Computed values

Q: What does LDA give for the (001) surface of BaSe3 (space group Cmcm) (5.8 Å film)?
A: The CBM depth below vacuum is 4.21 eV.

Task: estimate the WC result for L12 PtCu3.
Answer: near-Fermi-level density of states (DOS, window half-width ≈ 0.4 eV) 0.515 states/eV per atom

Task: estimate the HSEsol result for the (010) surface plane of Pd5Au4Ag2 (space group P-1) (4.8 Å film).
Answer: theoretical energy band gap 0.00 eV

Q: What does vdW-DF-C09 give for a (100) film of NiAu2In (about 8 Å thick ({110} on the underlying tetragonal axes)) (remark: doubtful)?
A: The near-Fermi-level density of states (DOS, window half-width ≈ 0.2 eV) is 0.560 states/eV per atom.

Task: estimate the PET-MAD-S 1.6 (machine-learned potential) result for LaZrAs (space group P4/nmm) (remark: without LO-TO splitting).
Answer: highest optical phonon frequency at Γ 229 cm-1

Q: What does HSE06 give for a Bi-for-Mo substitution (BiMo) (site 3 of 3) in Mo7CrN8 (space group P3m1) (1 in 14) (remark: doubtful: it includes the strain energy of another functional's geometry)?
A: The substitution energy is 5.05 eV.

Task: estimate the rVV10 result for a 2D sheet of NpOI (space group P4/nmm) (2 layers) (remark: doubtful).
Answer: WF 3.96 eV

Q: What does BLYP give for Rb substituting for Sr (10-fold site) in Sr3TiO5 (space group I4/mcm) (1 in 12)?
A: The total spin magnetic moment of the cell is 1.003 Bohr magnetons and the maximum spin magnetic moment on a single atom is 0.206 Bohr magnetons.

Q: What does r2SCAN give for a vanadium-for-Cr substitution in SrMnCr2O8 (space group P-3) (1 in 6) (remark: not the ground state)?
A: The lattice parameter along the a axis is 5.444 angstrom, the lattice constant c is 6.806 angstrom, the doped-site bond distance d_avg, averaged over the 4 nearest neighbours is 1.703 angstrom and the relative change in volume per atom is -0.713 %.

Q: What does r2SCAN give for Cs2NbCl4I2 (space group I4/mmm)?
A: The near-Fermi-level density of states (DOS, window half-width ≈ 0.2 eV) is 1.103 states/eV per atom.

Task: estimate the r2SCAN result for the (010) surface plane of BaMgF4 (space group Cmc2_1) (21.9 Å film).
Answer: E_vac − E_VBM 8.51 eV

Q: What does r2SCAN+rVV10 give for a neutral F vacancy in MgCrF6 (space group P312) (24-atom cell, from the pure elements) (remark: doubtful: it includes the strain energy of another functional's geometry)?
A: The formation energy E_f is 2.99 eV.

Task: estimate the r2SCAN result for Pb substituting for Mg in MgSc4Ag2Zn (space group R-3m) (1 in 4).
Answer: lattice parameter along the a axis 4.872 angstrom, lattice constant c 23.82 angstrom, doped-site bond distance d_avg, averaged over the 14 nearest neighbours 3.240 angstrom and relative change in volume per atom 0.458 %

Q: What does PBEsol give for In substituting for Mg in Mg4CuGa (space group I422) (1 in 16)?
A: The substitution energy is -0.10 eV.

Q: What does WC give for PdRhSe3 (space group R-3)?
A: The near-Fermi-level density of states (DOS, window half-width ≈ 0.4 eV) is 0.568 states/eV per atom.

Task: estimate the v2-sregTM result for Sc4TiAl3 (space group P4/mmm).
Answer: near-Fermi-level density of states (DOS, window half-width ≈ 0.4 eV) 0.694 states/eV per atom, DOS spin polarization near EF 7.90 % and maximum spin magnetic moment on a single atom 1.491 Bohr magnetons